DFT (PBEsol) predicts that W3MnCo4P4 in Pm, No. 6 (-1.6% biaxial strain parallel to (010)) has an average DOS within approximately ±0.4 eV of the Fermi level of 0.723 states/eV per atom, a DOS spin polarization near E_F of 4.42 %, a maximum site-projected spin moment of 1.968 μB and a strain energy per atom of 6.242 meV per atom.

r2SCAN meta-GGA predicts that WTi3O8 in Cm (-2.4% biaxial strain in the (001) plane) (remark: doubtful: the cell's symmetry or starting geometry may have kept it from a lower structure) has an average DOS within approximately ±0.4 eV of the Fermi level of 0.289 states/eV per atom, a strain energy per atom of 29.91 meV per atom and a mean biaxial stress (tension positive) of 0.229 GPa.

DFT (PBE) gives PtPdSi2 in Cc, No. 9 (+2% biaxial strain parallel to (010)) an average DOS within approximately ±0.4 eV of the Fermi level of 0.257 states/eV per atom, a strain energy per atom of 8.467 meV per atom and a mean biaxial stress (tension positive) of 4.386 GPa.

PW91 predicts that In3Cu5O4 in Cm, No. 8 (under 6 GPa) (remark: doubtful) has an average DOS within approximately ±0.4 eV of the Fermi level of 0.181 states/eV per atom.